Computed values

At the PET-OMAD-S (machine-learned potential) level, TiNb3Al2C2 [P-3m1] ((0001) in-plane biaxial strain of +2%) shows an energy relative to the unstrained cell of 9.897 meV/atom and a mean in-plane stress, positive in tension of 5.384 GPa.
According to MACE-MPA-0+D3(BJ) (machine-learned potential), tetradymite-type Sb2SeTe2 [R-3m] (+3% equibiaxial strain in (0001), other strain components zero) has an energy relative to the unstrained cell of 14.20 meV/atom and a mean in-plane stress, positive in tension of 2.380 GPa.
At the DFT (PBE) level, niobyl arsenate [P4/nmm] (+2% uniaxial deformation along [110], cell otherwise fixed) shows an energy relative to the unstrained cell of 2.795 meV/atom and a uniaxial stress, positive in tension of 3.709 GPa.
According to bond-order (force field), Cd3Se2Te [Cmc2_1] (-3.6% uniaxial deformation along [100], cell otherwise fixed) has an energy relative to the unstrained cell of 6.890 meV/atom and a uniaxial stress, positive in tension of -2.451 GPa.
At the DFT (PBEsol) level, K3Ta2NbO9 [P4/mmm] (shear strain of +4.5% between the [100] and [001] directions) shows an energy relative to the unstrained cell of 7.832 meV/atom and a shear stress of 4.420 GPa.
According to CHGNet 0.3.0 (machine-learned potential), ordered PtGe0.25Si0.75 [Pm] ([010] axis strained uniaxially by +0.8%) has an energy relative to the unstrained cell of 0.079 meV/atom and a uniaxial stress, positive in tension of 0.259 GPa.
According to MEAM (force field), aluminium nitride ([11-20] axis strained uniaxially by -0.75%) has an energy relative to the unstrained cell of 0.356 meV/atom and a uniaxial stress, positive in tension of -1.487 GPa.
According to CHGNet 0.3.0 (machine-learned potential), Ru3PtPdNi [Pmm2] ((001) in-plane biaxial strain of +1%) has an energy relative to the unstrained cell of 2.514 meV/atom and a mean in-plane stress, positive in tension of 2.891 GPa.